First-principles data

| formula | case | method | TS distance between the C and As atoms that become bonded [Å] | TS distance between the Br and Ga atoms that become bonded [Å] | d(C–Br) at the TS (bond cleaved) [Å] | lower bound on ν‡ (imaginary mode, absolute value) [1/cm] |
|---|---|---|---|---|---|---|
| clean c(4×4)α-reconstructed GaAs(001) surface | reaction CBr4(g) → CBr3* + Br* (dissociative adsorption; CBr3 goes to the As atom and Br to the Ga atom) at the two atoms of one dimer (bare Ga and bare As), at the center dimer of a dimer block, 1.28 nm² supercell | r2SCAN+rVV10 | 4.17 | 2.48 | 2.38 | 134 |